First-principles data

r2SCAN on r2SCAN+rVV10 geometries predicts that Al dopant on the Hf site at the 180° (100) domain wall in orthorhombic Pca2_1 Hf₀.₅Zr₀.₅O₂ (with the tetragonal pattern reversed and the polar layers in register, cations ordered in planes that alternate along c, charge -1, defect at (0, 0, 0) of the non-polar parent's cell, one defect per 51 Å² of wall, wall moving with oxygen crossing the cation plane) (remark: not checked against measurements) has a pristine-wall migration barrier for the same area of wall of 0.105 eV.
r2SCAN + Landauer transport predicts that the Σ11 (441)/(-2-25)[1-10] asymmetric tilt grain boundary in fcc Cu (remark: this method missed its lab check; a lower structure may exist; may depend on the cell's size; the boundary changed form in its last relaxation) has an area-specific resistance of 0.163 fΩ m², a mean reflection coefficient for electrons arriving from the (441) grain of 16.9 %, a mean reflection coefficient for electrons arriving from the (2̄2̄5) grain of 14.7 % and an area-normalized Landauer conductance of 0.9675 ×10¹⁵ S/m².
RPBE//r2SCAN+rVV10 predicts that the reaction Sn (adatom) + In (top layer) → Sn (top layer) + In (adatom) (an adatom's exchange into the top layer) on clean InAs(110) (1.57 nm² cell) (remark: not checked against measurements) has a reaction energy of -0.64 eV.
LAK on r2SCAN geometries predicts that an O atom (bonded to 2 In and 1 Ga; 3.38 Å from the defect) at an O vacancy holding one H (charge -1; as H on metal; the missing O was bonded to 3 In; nearest metals In at 1.6 Å, In at 2.1 Å, Ga at 3.1 Å, In at 3.5 Å and In at 3.6 Å) in amorphous In-Ga oxide (In:Ga = 1:1) (remark: such values missed their lab check; a learned potential made the glass; it may ionize in a larger cell; metals trap two of the electrons, and in HSE06 such forms are almost never as stable as charge +1) has a ¹⁷O quadrupolar coupling constant C_Q of 4.12 MHz.